Simulation summary

r2SCAN+rVV10 gives orthorhombic SmYbSe$_{3}$ (#63) an Yb-site m$_{spin}$ magnitude (incl. SOC, excl. Sm 4f moments) of 0.53 μ_B.